First-principles data

We ran LDA on Ni4Hg3Ge [Fmmm, orthorhombic] and found that its electronic density of states near the Fermi level (within about 0.4 eV) is 0.622 states/eV per atom.
We ran optB88-vdW on I substituting for Te in AuTeH [P-1] (1 in 12) and found that its electronic density of states near the Fermi level (within about 0.4 eV) is 0.136 states/eV per atom.
We ran HSE06 on ZrTiAg [I4mm, tetragonal] (remark: doubtful: it includes the strain energy of another functional's geometry) and found that its heat of formation is -0.05 eV atom⁻¹.
We ran WC on the (11-20) surface of Ba2AuN [R-3m] (10.0 Å film) and found that its electron affinity χ is 1.76 eV.